Q: What does GGA-PBEsol give for In2 Ir1 Mg4 Pt1 (11-20) (P-6m2) (slab thickness = 11.5 Å)?
A: The vacuum work function is 4.25 eV.

Task: estimate the r²SCAN result for Mo2 Zn1 (10-10) (P-3m1) (slab thickness = 11.5 Å).
Answer: vacuum work function 3.86 eV

Q: What does optB88-vdW give for the (10-11) surface of BaMg2Ag2Ga2 (R-3m) (11.6 Å film)?
A: The vacuum work function is 3.69 eV.

Q: What does r2SCAN+D3(BJ)-ATM give for Ru2 Ta3 W1 (001) (Imma) (slab thickness = 20.1 Å)?
A: The vacuum work function is 4.78 eV.

Q: What does r²SCAN give for a thin (110)-oriented layer of Ga1 Mg1 Ru1 (about 14 Å thick, with tin in place of the outermost gallium)?
A: The vacuum work function is 4.34 eV.

Q: What does r2SCAN+D3(BJ) give for Cu8 In1 (100) (I4/mmm) (slab thickness = 3.9 Å) (remark: doubtful)?
A: The vacuum work function is 4.23 eV.

Q: What does BEEF-vdW give for Al5 Cu1 Pt1 Sr1 (010) (Imm2) (slab thickness = 14.6 Å)?
A: The vacuum work function is 4.04 eV.

Task: estimate the HSE result for Mg3 Pt7 (100) (C2/m) (slab thickness = 13.9 Å).
Answer: vacuum work function 4.18 eV